| formula | symmetry | theory | shear modulus [GPa] | Young's modulus [GPa] |
|---|---|---|---|---|
| TiTa8W2 | C2/m | DFT-r2SCAN | 73 | 197 |
| ScTi9N9 | P-1 | DFT-r2SCAN | 171 | 420 |
| Mg4Se3S | R3m | r2SCAN+rVV10 | 18 | 48 |
| Cu2MgO4 | I4_1/amd | DFT-r2SCAN | 29 | 79 |
| CaLaAlO4 | I4mm | DFT-r2SCAN | 90 | 230 |
| YAgBi2 | P4/nmm | r2SCAN+rVV10 | 26 | 68 |
| GdSbTe3 | R3m | r2SCAN+rVV10 | 20 | 49 |
| RbIn7 | R-3m | DFT-r2SCAN | 9 | 24 |
| Cs2Mg3SnP4 | Ibam | DFT-r2SCAN | 18 | 45 |
| NbGeAs | P4/nmm | DFT-PBEsol | 93 | 232 |
| AuCd5 | P-62m | DFT-r2SCAN | 16 | 44 |
| L1₂-ordered Pt3Ag | - | DFT-r2SCAN | 64 | 176 |
| ScIrCu | Imma | DFT-r2SCAN | 63 | 168 |
| κ-Hf9Mo4Ge | - | DFT-r2SCAN | 64 | 167 |
| ScMoO4 | P-1 | DFT-r2SCAN | 78 | 205 |
| LaCoPO | P4/nmm | DFT-r2SCAN | 58 | 148 |
| Sn3Te | P4/mmm | r2SCAN+rVV10 | 30 | 75 |
| ZrIrAl | Amm2 | DFT-r2SCAN | 87 | 225 |
| LiCdInSe3 | Cm | r2SCAN+rVV10 | 14 | 38 |
| MnMoO4 | P-1 | r2SCAN+U | 27 | 73 |
| WC-type ZrSe | P-6m2 | r2SCAN+rVV10 | 80 | 199 |
| Zn8Te7S | F-43m | DFT-r2SCAN | 26 | 67 |
| Sc8Se3S4 | C2/m | DFT-r2SCAN | 47 | 119 |
| La8Ir24ZnGa15 | Cmm2 | DFT-r2SCAN | 91 | 235 |
| Zr5Sn4 | P63/mcm | r2SCAN+rVV10 | 71 | 177 |
| MgPd2Si | Pnma | DFT-r2SCAN | 25 | 70 |
| Mg2Nb2O7 | C2/m | DFT-r2SCAN | 28 | 77 |
| Co10AlB3 | Fm-3m | DFT-r2SCAN | 82 | 220 |
| Rh2ZnGe | Fm-3m | DFT-r2SCAN | 66 | 180 |
| CaZn7Ni8O16 | R-3m | r2SCAN+U | 87 | 226 |
| antiperovskite Mn3CuN | Pm-3m | DFT-r2SCAN | 99 | 237 |
| Ag2S | Cmcm | DFT-r2SCAN | 9 | 26 |